- CaF2 (Fm-3m), interstitial K: DD-RSH-CAM (remark: the guest may have taken a host atom's site; this charge state isn't settled) nearest-neighbor K-F distance (charge state -1) 2.39 Å